Simulation summary

Within PBE, Ta9Mn2Os4 [Cmm2] is found to have a total magnetic moment per atom of 0.00 μB/atom.